First-principles data

Q: What does G0W0 from r2SCAN give for NaScS2 [R-3m] (start: r²SCAN)?
A: The smallest direct quasiparticle gap from G0W0 on top of r2SCAN is 4.36 eV and the Eg,dir − Eg (G0W0 on r2SCAN) is 0.95 eV.